Calculated properties

compound, case, theory, remark, "H_rel (298 K, separated reactants as zero) [kJ/mol]"
the reactant complex of the gas-phase abstraction Cu(iPr-amd) + Cl → Cu(CH3CH(CH3)NC(CH3)NC(CH3)CH3) + HCl, "doublet; iPr-amd: N,N'-diisopropylacetamidinate", ωB97M-V//ωB97X-D3(BJ), not checked against measurements, -324.6
reactant complex of the gas-phase reaction Ru(dmbd)(CO)2 + Si(NH2)4 → RuH(NHSi(NH2)3)(dmbd)(CO)2, "singlet; second reactant: a molecular model of an amino group; surface modeled: silicon nitride; dmbd: 2,3-dimethylbutadiene", ωB97M-V//ωB97X-D3(BJ), not checked against measurements, -112.4
reactant complex of the gas-phase abstraction Ru(CH2CHCHCH2)(PhEt) + Cl → Ru(cyclo[C(CHCH3)CHCHCHCHCH])(CH2CHCHCH2) + HCl, doublet; PhEt: ethylbenzene, PBE0-D3(BJ)//ωB97X-D3(BJ), not checked against measurements, -171.2
the reactant complex of the gas-phase abstraction Pt(CH3)2(cod) + CH3 → Pt(cyclo[CH2CH2CHCHCH2CHCHCH])(CH3)2 + CH4, "doublet; cod: 1,5-cyclooctadiene", PW6B95-D3(BJ)//ωB97X-D3(BJ), not checked against measurements, -28.3
reactant complex of the gas-phase oxygen transfer Ru(C6H6) + N2O → RuO(C6H6) + N2, triplet state, PBE0-D3(BJ)//ωB97X-D3(BJ) (ωB97X-V for some structures), not checked against measurements, -66.3
encounter complex of WCl₅ and SiH₂ preceding the gas-phase insertion that yields W(SiH₂Cl)Cl₄, total electron spin 1/2, ωB97M-V//ωB97X-D3(BJ), not checked against measurements; strong spin-orbit coupling is left out, -118.9
the reactant complex of the gas-phase ligand exchange IrF6 + AlH3 → IrHF5 + AlH2F, quartet, ωB97M-V//ωB97X-D3(BJ), not checked against measurements; a structure keeps a stray imaginary mode; strong spin-orbit coupling is left out, -232.9
"reactant complex (RC) for NbF₅ + (CH₃)₃CNH₂ → Nb((CH₃)₃CNH)F₄ + HF (protolysis, gas phase)", spin-zero state, PW6B95-D3(BJ)//ωB97X-D3(BJ), not checked against measurements, -127.4
post-reaction complex for the gas-phase ligand metathesis MoF₅ + Zn(C₂H₅)₂ → Mo(C₂H₅)F₄ + Zn(C₂H₅)F, total electron spin 1/2, r2SCAN-D4//ωB97X-D3(BJ), not checked against measurements, -153.3
entrance-channel complex of the gas-phase AlH(CH₃)₂ + Si₂Cl₆ → Al(SiCl₃)(CH₃)₂ + SiHCl₃ silylation, spin-zero state, PBE0-D3(BJ)//ωB97X-D3(BJ), not checked against measurements, -33.4
reactant complex of the gas-phase reaction Si(CH3)3(OCH3) + Si(OH)3(Si(OH)3) → Si(CH3)3(Si(OH)3) + Si(OH)3(OCH3), "singlet; second reactant: a molecular model of an oxygen vacancy, which is an Si-Si bond; surface modeled: silica", ωB97M-V//ωB97X-D3(BJ), not checked against measurements, -38.9
the reactant complex of the gas-phase abstraction Mo((CH3)3CN)2(N(CH3)2)2 + H → Mo(CH3C(CH2)(CH3)N)((CH3)3CN)(N(CH3)2)2 + H2, doublet, r2SCAN-D4//ωB97X-D3(BJ), not checked against measurements, -58.0
intermediate of the gas-phase ligand exchange Ir(C2H4)2Cp + AlCl3 → Ir(C2H4)2Cl + AlCpCl2, "spin multiplicity 1, containing both the breaking and the forming bonds", ωB97M-V//ωB97X-D3(BJ), not checked against measurements, -0.8
"reaction intermediate of WF₆ + Al(CH₃)₂Cl → WClF₅ + Al(CH₃)₂F (ligand exchange, gas phase)", "spin multiplicity 1, containing both the breaking and the forming bonds", PBE0-D3(BJ)//ωB97X-D3(BJ), not checked against measurements, -17.3
product complex of the gas-phase ligand exchange MoF6 + Al(N(CH3)2)3 → Mo(N(CH3)2)F5 + Al(N(CH3)2)2F, spin-zero state, r2SCAN-D4//ωB97X-D3(BJ) (ωB97X-V for some structures), not checked against measurements, -205.9
the product complex of the gas-phase reaction Si(CH3)3(OCH3) + Si(O)(OSiH3)3 → Si(CH3)3(OCH2) + Si(OH)(OSiH3)3, "doublet; second reactant: a molecular model of a non-bridging oxygen, which is an Si-O radical; surface modeled: silica", ωB97M-V//ωB97X-D3(BJ), not checked against measurements, -145.8
reactant complex of the gas-phase abstraction Ru(EtCp)2 + H → Ru(cyclo[C(CH2CH2)CHCHCHCH])(EtCp) + H2, total electron spin 1/2, ωB97M-V//ωB97X-D3(BJ), not checked against measurements, 0.3
product complex of the gas-phase silylation Ni(CH2CHCH2)Cp + SiH4 → Ni(CH2CHCH2)(SiH3) + CpH, spin-zero state, PW6B95-D3(BJ)//ωB97X-D3(BJ), not checked against measurements, 29.6
intermediate of the gas-phase protolysis Mo(CH2CHCH2)Cp(CO)2 + HCl → MoCpCl(CO)2 + CH3CHCH2, "multiplicity = 1, with the newly formed H-C bond, the pre-existing Mo-C bond and no other reacting bond", r2SCAN-D4//ωB97X-D3(BJ), not checked against measurements, 86.9
reactant complex of the gas-phase protolysis Cu(Me-amd) + HCOOH → Cu(HCOO) + HMe-amd, "singlet; HMe-amd: N,N'-dimethylacetamidine, Me-amd: N,N'-dimethylacetamidinate", PBE0-D3(BJ)//ωB97X-D3(BJ), not checked against measurements, -83.3
product complex of the gas-phase reaction Hf(CH3O)(MeCp)2(CH3) + SiH(NH2)3 → HfH(CH3O)(MeCp)2 + Si(CH3)(NH2)3, singlet; second reactant: a molecular model of a hydride on nitride; surface modeled: silicon nitride, ωB97M-V//ωB97X-D3(BJ), not checked against measurements, -55.1
post-reaction complex for the gas-phase ligand metathesis AlH(CH₃)₂ + SiH₂Cl₂ → AlH(CH₃)Cl + SiH₂ClCH₃, spin-zero state, ωB97M-V//ωB97X-D3(BJ), not checked against measurements, -123.8
reactant complex of the gas-phase protolysis WH2Cp2 + CH3OH → WH2(CH3O)Cp + CpH, spin-zero state, ωB97M-V//ωB97X-D3(BJ), not checked against measurements, -30.0
reactant complex of the gas-phase abstraction Ru(chd)(CO)3 + NH2 → Ru(cyclo[CH2CHCHCHCHCH])(CO)3 + NH3, "doublet; chd: 1,3-cyclohexadiene", PW6B95-D3(BJ)//ωB97X-D3(BJ), not checked against measurements, -3.9
pre-reaction adduct of WCl₅ with the CH₂SiH₂CH₂SiH₂ ring en route to W(CH₂SiH₂CH₂SiH₂Cl)Cl₄ in the gas phase, doublet; second reactant: a molecular model of a carbosilane ring of two Si; surface modeled: a low-k organosilicate, PBE0-D3(BJ)//ωB97X-D3(BJ), not checked against measurements; strong spin-orbit coupling is left out, -38.0
reactant complex of the gas-phase ligand exchange MoH2Cp2 + AlCl3 → MoH2CpCl + AlCpCl2, spin-zero state, PBE0-D3(BJ)//ωB97X-D3(BJ), not checked against measurements, -149.1
intermediate of the gas-phase ligand exchange Al(CH3CH(CH3)O)(CH3)2 + SiH2Cl2 → Al(CH3)2Cl + SiH2ClOCH(CH3)2, "S = 0, old bonds retained and new bonds formed, not on the reaction path", PBE0-D3(BJ)//ωB97X-D3(BJ), not checked against measurements, -65.6
reactant complex of the gas-phase insertion WH2Cp2 + SiH2 → WH(SiH3)Cp2, spin-zero state, PBE0-D3(BJ)//ωB97X-D3(BJ), not checked against measurements, -117.1
reactant complex of the gas-phase oxidative addition Rh(MeCp) + H2O → RhH(MeCp)(OH), triplet state, PBE0-D3(BJ)//ωB97X-D3(BJ), not checked against measurements, -55.0
encounter complex of Al(CH₃)₂Cl and SiF₂ preceding the gas-phase insertion that yields Al(SiF₂CH₃)(CH₃)Cl, spin-zero state, r2SCAN-D4//ωB97X-D3(BJ), not checked against measurements, -85.0
intermediate of the gas-phase ligand exchange Ir(CH2CHCHCH2)Cp + AlH3 → IrH(CH2CHCHCH2) + AlH2Cp, "spin multiplicity 1, containing both the breaking and the forming bonds", PW6B95-D3(BJ)//ωB97X-D3(BJ), not checked against measurements, -85.0
reactant complex of the gas-phase reaction Ru(dmpd)2 + Si(OH)4 → Ru(OSi(OH)3)(dmpd) + Hdmpd, "singlet; second reactant: a molecular model of a silanol, in a model with no Si-H; surface modeled: silica; Hdmpd: 2,4-dimethyl-1,3-pentadiene, dmpd: 2,4-dimethylpentadienyl", ωB97M-V//ωB97X-D3(BJ), not checked against measurements, -34.7